{"formula": "monoclinic ordered In0.5Ga0.5Te", "sg": "No. 6", "case": "2D slab, 1 layer thick", "xc": "HSE06 hybrid DFT", "E_vac − E_CBM [eV]": 3.6}
{"formula": "Cd2SSe", "sg": "R3m", "case": "(11-20) surface, 8.4 Å film", "xc": "DFT (PBEsol)", "E_vac − E_CBM [eV]": 4.3}
{"formula": "CaHfO2F2", "sg": "R3m", "case": "(11-20) surface, 3.7 Å film", "xc": "HSE06@PBE", "E_vac − E_CBM [eV]": 1.4}
{"formula": "trigonal ordered Sc0.5In0.5N (11-20)", "sg": "No. 156", "case": "slab thickness = 5.3 Å", "xc": "DFT-LDA", "E_vac − E_CBM [eV]": 3.6}
{"formula": "tetragonal LuNbO4 (110)", "sg": "No. 141", "case": "slab thickness = 7.6 Å", "xc": "DFT (PBE)", "E_vac − E_CBM [eV]": 3.6}
{"formula": "monoclinic LiNbO3 (001)", "sg": "No. 15", "case": "slab thickness = 14.7 Å", "xc": "r2SCAN meta-GGA", "E_vac − E_CBM [eV]": 3.3, "experiment": "LiNbO3 (R3c): electron affinity 1.5 eV"}
{"formula": "β-Ge3N4 (0001)", "case": "slab thickness = 7.7 Å", "xc": "HSE06@PBE", "E_vac − E_CBM [eV]": 4.9}
{"formula": "hexagonal Mo3InTe3 (0001)", "sg": "No. 176", "case": "slab thickness = 9.1 Å", "xc": "DFT (PBEsol)", "E_vac − E_CBM [eV]": 4.4}
{"formula": "BaZrPCl", "case": "2D slab", "xc": "DFT (PBEsol)", "remark": "doubtful", "E_vac − E_CBM [eV]": 3.4}
{"formula": "zinc-blende TiC (110)", "sg": "No. 216", "case": "slab thickness = 6.7 Å", "xc": "DFT (PBE)", "E_vac − E_CBM [eV]": 3.4}
{"formula": "tetragonal ordered Ga0.5Al0.5P (100)", "sg": "No. 115", "case": "slab thickness = 5.8 Å", "xc": "HSE06@PBE", "E_vac − E_CBM [eV]": 4.8}
{"formula": "Rh2S3", "case": "film with its surfaces parallel to the (0001) planes, thickness ≈ 8 Å, Al substituted for the outermost Rh", "xc": "HSE06@PBE", "E_vac − E_CBM [eV]": 5.0}
{"formula": "orthorhombic ordered Sn0.5Ge0.5Se", "sg": "No. 26", "case": "2D slab, N = 3 layers", "xc": "rev-vdW-DF2", "remark": "doubtful", "E_vac − E_CBM [eV]": 4.5}
{"formula": "chalcopyrite CdSnAs2 (110)", "case": "slab thickness = 6.5 Å", "xc": "r2SCAN meta-GGA", "E_vac − E_CBM [eV]": 4.6, "experiment": "CdSnAs2 (I-42d): electron affinity 4.9 eV"}
{"formula": "GaBi2SbTe6", "case": "2D slab", "xc": "PBE0@PBE", "E_vac − E_CBM [eV]": 4.5}
{"formula": "trigonal ZrSSe", "sg": "No. 156", "case": "2D slab, N = 2 layers", "xc": "rev-vdW-DF2", "remark": "doubtful", "E_vac − E_CBM [eV]": 5.4}
{"formula": "zinc-blende HgTe (110)", "case": "slab thickness = 9.2 Å", "xc": "HSE06 hybrid DFT", "E_vac − E_CBM [eV]": 4.0, "experiment": "HgTe (F-43m): electron affinity 5.5 eV"}
{"formula": "trigonal GeSiCSn (11-20)", "sg": "No. 156", "case": "slab thickness = 3.7 Å", "xc": "DFT (PBEsol)", "E_vac − E_CBM [eV]": 4.1}
{"formula": "SnSiO4", "sg": "Pmn21", "case": "(100) surface, 8.9 Å film", "xc": "HSE06@PBE", "E_vac − E_CBM [eV]": 5.5}
{"formula": "tetragonal LaSbTe (100)", "sg": "No. 129", "case": "slab thickness = 8.7 Å", "xc": "DFT (PBEsol)", "E_vac − E_CBM [eV]": 4.2}
{"formula": "orthorhombic AgTaS3 (001)", "sg": "No. 62", "case": "slab thickness = 18.4 Å", "xc": "HSE06@PBE", "E_vac − E_CBM [eV]": 4.9}
{"formula": "trigonal ordered In0.5Al0.5Sb (11-20)", "sg": "No. 156", "case": "slab thickness = 6.7 Å", "xc": "DFT (PBEsol)", "E_vac − E_CBM [eV]": 4.5}
{"formula": "monoclinic Mg2Cd2HgTeSe4 (100)", "sg": "No. 5", "case": "slab thickness = 4.8 Å", "xc": "DFT (PBEsol)", "E_vac − E_CBM [eV]": 4.4}
{"formula": "tetragonal NaInTe2 (101)", "sg": "No. 140", "case": "slab thickness = 10.8 Å", "xc": "PBE0@PBE", "E_vac − E_CBM [eV]": 3.5}
{"formula": "Ge (111)", "case": "H-passivated thin film, t = 9.8 Å", "xc": "PBE+D3", "E_vac − E_CBM [eV]": 4.1}
{"formula": "monoclinic ordered Ge0.5Si0.5O2 (010)", "sg": "No. 7", "case": "slab thickness = 21.4 Å", "xc": "WC", "E_vac − E_CBM [eV]": 5.0}
{"formula": "wurtzite GeC", "sg": "P63mc", "case": "(10-10) surface, 11.2 Å film, hydrogen-capped", "xc": "HSE06@PBE", "E_vac − E_CBM [eV]": 1.4}
{"formula": "β-ZrNCl", "case": "2D slab, 1 layer thick", "xc": "HSE06 hybrid DFT", "E_vac − E_CBM [eV]": 4.4}
{"formula": "fluorite-type BaCl2 (110)", "case": "slab thickness = 15.5 Å", "xc": "DFT (PBEsol)", "E_vac − E_CBM [eV]": 1.4}
{"formula": "B1 ZnO (001)", "case": "slab thickness = 10.7 Å", "xc": "PBE+D3(BJ)", "E_vac − E_CBM [eV]": 4.3, "experiment": "ZnO (wurtzite, P63mc): electron affinity 4.35 eV"}
{"formula": "hexagonal ordered HgS0.5Se0.5 (10-10)", "sg": "No. 186", "case": "slab thickness = 7.5 Å", "xc": "HSE06 hybrid DFT", "E_vac − E_CBM [eV]": 4.9}
{"formula": "Mg2Zn3S3Se2", "sg": "R3m", "case": "(11-20) surface, 7.9 Å film", "xc": "PW91", "E_vac − E_CBM [eV]": 3.2}